Calculated properties

When Ti incorporated on the Hf sublattice neighboring Li at an interstitial site in monoclinic HfO2 in P21/c (charge -1, spin 1, about C1 symmetry, nucleus: Ti with 7 O at 2.09 to 2.38 Å and 1 Li at 2.31 Å, part of the defect and with the most spin) is calculated with DFT-HSE06 (remark: transition-metal guests' couplings missed their lab check; much of the isotropic part may be the PAW potential's error; the orbital term is left out, and may be large), the principal ⁴⁷Ti hyperfine value (smallest in size) is 32.6 MHz, the principal ⁴⁷Ti hyperfine value (middle in size) is 40.1 MHz, the principal ⁴⁷Ti hyperfine value (largest in size) is 45.0 MHz and the core-polarization part of the isotropic ⁴⁷Ti hyperfine coupling is 48.9 MHz. When RuSi in Pm-3m (under (110)[1-11] shear, all other stress components relaxed) is calculated with DFT-r2SCAN, the lowest phonon frequency (over a small supercell's wavevectors without the translations, negative if imaginary, at 10.5% shear strain) is 2.00 THz. When polar orthorhombic (Pca21) Hf0.5Zr0.5O2 with Gd on 12.5% of the cation sites and compensating vacancies on 3.12% of the O sites (clamped to the polar phase's (001) plane at 0% biaxial strain, in its own lowest orientation, one quasi-random Hf14Zr14Gd4O62 cell) is calculated with DFT-PBEsol (remark: not checked against measurements), the shortest edge of the pseudocubic cell is 5.080 Å, the middle edge of the pseudocubic cell is 5.129 Å and the longest edge of the pseudocubic cell is 5.257 Å. We ran DLPNO-CCSD(T)/CBS//B3LYP-D4 plus ωB97M-V/SMD solvation on the formation of SnF3(OP(O)(OH)2) and Sn(OH)4 from H3PO4 and Sn(OH)3(OSnF3) in water (in pure water, 1 M undissociated molecules, continuum solvation only) (remark: checked against only a few measurements) and found that its Gibbs energy of reaction at 25 °C is 11.6 kJ/mol.